| compound | system | method | remark | result |
|---|---|---|---|---|
| Si(001)-(2×1):H surface with SB steps of the rebonded type, bare only at the reaction site | reaction AsH2C(CH3)3(g) → AsHC(CH3)3* + H* (dissociative adsorption) at the two atoms of the upper terrace's last dimer (bare Si and bare Si), 4.73 nm² cell | HSE06-D3(BJ)//r2SCAN+rVV10 with a ωB97M-V cluster correction | r2SCAN+rVV10 missed its lab check on barriers | activation barrier relative to the adsorbed state 0.76 eV; apparent barrier referenced to separated reactants -0.55 eV; reverse activation barrier Ea(rev) 2.19 eV |
| amorphous SiO2 with 4.1 OH/nm² | reaction O-H* + ZrCp(NMe2)3 → O-Zr(NMe2)3* + CpH (ZrCp(NMe2)3 = (cyclopentadienyl)tris(dimethylamido)zirconium), 1.45 nm² cell | optB88-vdW//r2SCAN+rVV10 | r2SCAN+rVV10 missed its lab check on barriers; a lower path may exist; one patch of a glass that a learned potential made; the saddle may be that of another motion; the slab has a lower form | activation energy from the adsorbed state 1.24 eV; transition-state energy referenced to the reactants at infinite separation -0.27 eV |
| amorphous Ta2O5 with 4.7 OH per nm², carrying the product of O-H* + Ru(dmbd)(CO)3 → O-Ru(CO)3(dmbd·H)* | reaction Ru(CO)3(dmbd·H)* + H2 → RuH(CO)3* + dmbd·H2, 1.27 nm² cell | r2SCAN+rVV10 | not checked against measurements; a higher saddle may lie on the way; one patch of a glass that a learned potential made; the precursor's own reaction is doubtful; the slab has a lower form | activation energy from the adsorbed state 0.75 eV; transition-state energy referenced to the reactants at infinite separation 0.64 eV |
| β-Si3N4(0001) with surface group densities of 6.0 nm⁻² (OH) and 6.0 nm⁻² (NH) | reaction O-H* + RuO4 → O-RuO3(OH)*, 1.50 nm² cell | r2SCAN+rVV10 | this method missed its lab check on barriers; the slab has a lower form | activation energy from the adsorbed state 1.29 eV; transition-state energy referenced to the reactants at infinite separation 0.80 eV |
| amorphous HfO2 with 6.7 OH/nm² | reaction MoCl5 → MoCl4* + Cl* at a full inhibitor layer of ethanol (bound by EtOH + OH* → C2H5O* + H2O; 5.9 per nm²), 1.19 nm² cell | HSE06-D3(BJ)//r2SCAN+rVV10 | not checked against measurements; from a constrained structure, not a true saddle; its electronic state is in doubt; one patch of a glass that a learned potential made | activation energy from the adsorbed state 1.02 eV |
| clean (110) facet of Mo | reaction HCOOH → O2CH* + H* (by O-H scission), 1.12 nm² cell | rev-vdW-DF2//r2SCAN+rVV10 | r2SCAN+rVV10 missed its lab check on barriers | activation energy from the adsorbed state 0.60 eV; transition-state energy referenced to the reactants at infinite separation -1.10 eV |
| amorphous Al2O3 with 7.2 OH per nm² | reaction AsH3 → AsH2* + H*, 1.11 nm² cell | ωB97M-V//r2SCAN+rVV10 | r2SCAN+rVV10 missed its lab check on barriers; one patch of a glass that a learned potential made; the slab has a lower form | activation energy from the adsorbed state 2.15 eV; transition-state energy referenced to the reactants at infinite separation 1.74 eV |
| Si(001)-(2×1):Cl surface with SB steps of the rebonded type, bare only at the reaction site | reaction CH3* + H* → CH4(g) (recombinative desorption) at two neighbouring rebonded atoms at a step's foot (Si-CH3 and Ge-H), 4.73 nm² cell | rev-vdW-DF2//r2SCAN+rVV10 | r2SCAN+rVV10 missed its lab check on barriers | E_act 2.41 eV; ΔE‡_rev (adsorbed products) 1.00 eV |
| otherwise clean GaN(10-10) | reaction H2(g) + CH3* → H* + CH4(g) (exchange with a surface group; the molecule's H atom bonds to the surface group's C atom, and the rest of the molecule stays on the surface) at a surface Ga atom, a neighbouring N bears H, 1.32 nm² cell | HSE06-D3(BJ)//r2SCAN+rVV10 | not checked against measurements | activation barrier relative to the adsorbed state 1.16 eV; apparent barrier referenced to separated reactants 0.98 eV; ΔE‡_rev (adsorbed products) 0.92 eV; overall energy barrier including desorption (largest rise from any state to a later one) 1.16 eV |